Simulation summary

Formula  System  Method  Remark  Result
amorphous In-Ga oxide (In:Ga = 2:1)  O atom (bonded to 2 In and 2 Ga; 3.00 Å from the defect) at an O vacancy holding one H (charge -1; as H on metal; the missing O was bonded to 2 In and 1 Ga; nearest metals Ga at 1.9 Å, In at 2.1 Å, In at 2.3 Å, In at 3.2 Å and Ga at 3.3 Å)  LAK on r2SCAN geometries  such values missed their lab check; a learned potential made the glass; metals trap two of the electrons, and in HSE06 such forms are almost never as stable as charge +1; the sign means little, as η is near 1  C_Q(¹⁷O) -4.36 MHz
amorphous In-Zn oxide (In:Zn = 2:1)  O atom (bonded to 3 In and 1 Zn; 3.85 Å from the defect) at interstitial H (charge -1; as a hydroxyl; nearest metals In at 2.2 Å, In at 2.5 Å, Zn at 2.5 Å, In at 2.9 Å and Zn at 3.2 Å)  LAK on r2SCAN geometries  such values missed their lab check; a learned potential made the glass; it may ionize in a larger cell; metals trap two of the electrons, and in HSE06 such forms are almost never as stable as charge +1  C_Q(¹⁷O) 1.79 MHz
amorphous In-Ga-Zn oxide (In:Ga:Zn = 2:3:1)  O atom (bonded to 2 In and 2 Zn; 3.25 Å from the defect) at an O vacancy (charge 0; the missing O was bonded to 2 Ga and 1 Zn; nearest metals Ga at 1.6 Å, Ga at 1.7 Å, Zn at 2.7 Å, Ga at 3.4 Å and Zn at 3.5 Å)  r²SCAN  such values missed their lab check; a learned potential made the glass  C_Q(¹⁷O) -2.54 MHz; EFG tensor asymmetry 0.86
amorphous In-Ga oxide (In:Ga = 3:1)  O atom (bonded to 4 In; 3.39 Å from the defect) at an O vacancy holding two H (charge +2; as one H on metal and a hydroxyl; the missing O was bonded to 3 In and 1 Ga; nearest metals In at 2.1 Å, Ga at 2.2 Å, In at 2.2 Å, In at 2.5 Å and In at 3.4 Å)  LAK on r2SCAN geometries  such values missed their lab check; a learned potential made the glass  C_Q(¹⁷O) -2.14 MHz
amorphous Ga-Zn mixed oxide with a molar Ga-to-Zn ratio of 5:1  O atom (bonded to 2 Ga and 1 Zn; 2.74 Å from the defect) at an O vacancy holding two H (charge 0; as two H on metals; the missing O was bonded to 3 Ga; nearest metals Ga at 1.7 Å, Ga at 1.9 Å, Ga at 2.0 Å, Ga at 3.2 Å and Zn at 3.2 Å)  LAK on r2SCAN geometries  such values missed their lab check; a learned potential made the glass; includes a lasting rearrangement of the glass  C_Q(¹⁷O) 6.19 MHz
amorphous Ga-Zn mixed oxide with a molar Ga-to-Zn ratio of 2:1  O atom (bonded to 2 Ga and 1 Zn; 3.58 Å from the defect) at an O vacancy (charge +2; the missing O was bonded to 2 Ga and 1 Zn; nearest metals Ga at 1.8 Å, Zn at 2.3 Å, Ga at 2.4 Å, Ga at 3.1 Å and Ga at 3.1 Å)  LAK on r2SCAN geometries  such values missed their lab check; a learned potential made the glass  C_Q(¹⁷O) 5.21 MHz
a-In–Ga–Zn–O with cation ratio In:Ga:Zn = 5:1:6  O atom (bonded to 4 Zn; 3.93 Å from the defect) at interstitial H (charge -1; as H on metal; nearest metals In at 1.8 Å, Ga at 2.2 Å, Zn at 2.6 Å, Zn at 2.7 Å and Ga at 2.9 Å)  HSE06 on r2SCAN geometries  such values missed their lab check; a learned potential made the glass; usually not the lowest form at this charge  C_Q(¹⁷O) 2.69 MHz
a-In–Ga–Zn–O with cation ratio In:Ga:Zn = 1:4:1  O atom (bonded to 2 Ga and 2 Zn at 1.89 to 2.10 Å), quenched, defect-free, sample ID 7  LAK on r2SCAN geometries  such values missed their lab check; a learned potential made the glass  C_Q(¹⁷O) 3.07 MHz
amorphous In-Zn mixed oxide with a molar In-to-Zn ratio of 1:1  O atom (bonded to 2 In and 1 Zn; to 3 In and 1 Zn without the defect; 2.42 Å from the defect) at an O vacancy (charge +2; the missing O was bonded to 3 In and 1 Zn; nearest metals In at 2.0 Å, Zn at 2.2 Å, In at 2.4 Å, In at 2.5 Å and In at 3.5 Å)  r²SCAN  such values missed their lab check; a learned potential made the glass  C_Q(¹⁷O) 4.36 MHz; EFG tensor asymmetry 0.51
amorphous In-Ga mixed oxide with a molar In-to-Ga ratio of 1:2  O atom (bonded to 2 In and 1 Ga; 3.20 Å from the defect) at an O vacancy (charge +2; the missing O was bonded to 1 In and 2 Ga; nearest metals Ga at 2.1 Å, Ga at 2.2 Å, In at 2.9 Å, In at 3.3 Å and Ga at 3.4 Å)  r²SCAN  such values missed their lab check; a learned potential made the glass  C_Q(¹⁷O) 4.94 MHz; EFG tensor asymmetry 0.13
a-InGaZnO<sub>4</sub> (cooling rate 3 K/ps)  O atom (bonded to 1 In, 1 Ga and 2 Zn at 1.87 to 2.24 Å), quenched, defect-free, sample ID 6  LAK on r2SCAN geometries  such values missed their lab check; a learned potential made the glass  C_Q(¹⁷O) -2.57 MHz
a-In–Ga–Zn–O with cation ratio In:Ga:Zn = 3:2:1  O atom (bonded to 1 In, 1 Ga and 1 Zn at 1.82 to 2.10 Å), quenched, defect-free, sample ID 7  LAK on r2SCAN geometries  such values missed their lab check; a learned potential made the glass  C_Q(¹⁷O) 4.30 MHz
amorphous In-Ga mixed oxide with a molar In-to-Ga ratio of 1:5  O atom (bonded to 1 In and 2 Ga; 3.34 Å from the defect) at interstitial H (charge +1; as a hydroxyl; nearest metals Ga at 2.4 Å, Ga at 2.6 Å, Ga at 2.9 Å, Ga at 2.9 Å and In at 3.1 Å)  r²SCAN  such values missed their lab check; a learned potential made the glass; includes a lasting rearrangement of the glass  C_Q(¹⁷O) -3.91 MHz; EFG tensor asymmetry 0.63
a-In–Ga–Zn–O with cation ratio In:Ga:Zn = 2:1:1  O atom (bonded to 4 In; 3.37 Å from the defect) at an O vacancy (charge +2; the missing O was bonded to 1 In, 2 Ga and 1 Zn; nearest metals In at 1.9 Å, Ga at 2.2 Å, Zn at 2.2 Å, Ga at 2.3 Å and Zn at 2.9 Å)  HSE06 on r2SCAN geometries  such values missed their lab check; a learned potential made the glass; the sign means little, as η is near 1  C_Q(¹⁷O) -1.84 MHz
amorphous In-Ga-Zn oxide (In:Ga:Zn = 4:1:1)  O atom (bonded to 1 In, 1 Ga and 2 Zn; 2.76 Å from the defect) at an O vacancy holding one H (charge -1; as H on metal; the missing O was bonded to 2 In, 1 Ga and 1 Zn; nearest metals In at 1.7 Å, Ga at 1.8 Å, Zn at 2.3 Å, In at 2.5 Å and Zn at 3.8 Å)  HSE06 on r2SCAN geometries  such values missed their lab check; a learned potential made the glass; metals trap two of the electrons, and in HSE06 such forms are almost never as stable as charge +1  C_Q(¹⁷O) 3.32 MHz
amorphous Ga-Zn mixed oxide with a molar Ga-to-Zn ratio of 1:1  O atom (bonded to 1 Ga and 3 Zn at 1.91 to 2.29 Å), quenched, defect-free, sample ID 3  r2SCAN with semicore states  such values missed their lab check; a learned potential made the glass  C_Q(¹⁷O) 3.85 MHz
amorphous In-Ga-Zn oxide (In:Ga:Zn = 1:1:4)  O atom (bonded to 1 In and 2 Zn; 2.95 Å from the defect) at interstitial H (charge -1; as a hydroxyl; nearest metals Zn at 2.5 Å, In at 2.6 Å, Zn at 2.9 Å, In at 2.9 Å and Zn at 3.4 Å)  HSE06 on r2SCAN geometries  such values missed their lab check; a learned potential made the glass; metals trap two of the electrons, and in HSE06 such forms are almost never as stable as charge +1; includes a lasting rearrangement of the glass  C_Q(¹⁷O) 5.22 MHz
amorphous In-Ga-Zn oxide (In:Ga:Zn = 1:2:1)  O atom (bonded to 1 In and 2 Ga; 3.37 Å from the defect) at interstitial H (charge -1; as H on metal; nearest metals Zn at 1.6 Å, Ga at 1.8 Å, Ga at 2.6 Å, Ga at 3.2 Å and In at 3.2 Å)  LAK on r2SCAN geometries  such values missed their lab check; a learned potential made the glass; usually not the lowest form at this charge; includes a lasting rearrangement of the glass  C_Q(¹⁷O) -4.23 MHz
a-In–Ga–Zn–O with cation ratio In:Ga:Zn = 2:1:2  O atom (bonded to 1 In and 2 Ga; to 2 In and 2 Ga without the defect; 2.84 Å from the defect) at an O vacancy (charge +2; the missing O was bonded to 2 In and 1 Zn; nearest metals In at 2.3 Å, Zn at 2.6 Å, Zn at 2.8 Å, In at 2.9 Å and Zn at 3.2 Å)  HSE06 on r2SCAN geometries  such values missed their lab check; a learned potential made the glass  C_Q(¹⁷O) 3.27 MHz
glassy Ga<sub>2</sub>O<sub>3</sub>  O atom (bonded to 3 Ga at 1.84 to 1.89 Å) (the 3rd highest in coupling of 4 such), quenched, defect-free, sample ID 5  r2SCAN with semicore states  such values missed their lab check; a learned potential made the glass  C_Q(¹⁷O) 5.89 MHz
amorphous In-Zn mixed oxide with a molar In-to-Zn ratio of 1:2  O atom (bonded to 1 In and 3 Zn; 2.69 Å from the defect) at interstitial H (charge -1; as a hydroxyl; nearest metals Zn at 2.4 Å, Zn at 2.4 Å, Zn at 2.4 Å, Zn at 2.4 Å and In at 2.5 Å)  LAK on r2SCAN geometries  such values missed their lab check; a learned potential made the glass; it may ionize in a larger cell; metals trap two of the electrons, and in HSE06 such forms are almost never as stable as charge +1; the sign means little, as η is near 1  C_Q(¹⁷O) -2.46 MHz
amorphous In-Ga-Zn oxide (In:Ga:Zn = 10:1:1)  O atom (bonded to 3 In at 2.06 to 2.15 Å), defect-free, quenched sample 5  r2SCAN with semicore states  such values missed their lab check; a learned potential made the glass  C_Q(¹⁷O) 5.39 MHz
amorphous In2O3  O atom (bonded to 4 In; 3.32 Å from the defect) at an O vacancy (charge 0; the missing O was bonded to 4 In; nearest metals In at 1.9 Å, In at 2.0 Å, In at 2.4 Å, In at 2.5 Å and In at 3.6 Å)  HSE06 on r2SCAN geometries  such values missed their lab check; a learned potential made the glass; it may ionize in a larger cell  C_Q(¹⁷O) 1.51 MHz
amorphous Ga-Zn oxide (Ga:Zn = 1:2)  O atom (bonded to 4 Zn; 2.71 Å from the defect) at an O vacancy holding two H (charge +2; as one H on metal and a hydroxyl; the missing O was bonded to 1 Ga and 3 Zn; nearest metals Ga at 1.7 Å, Zn at 2.3 Å, Zn at 2.8 Å, Zn at 3.0 Å and Zn at 3.4 Å)  r²SCAN  such values missed their lab check; a learned potential made the glass; the sign means little, as η is near 1  C_Q(¹⁷O) 1.17 MHz; EFG tensor asymmetry 0.93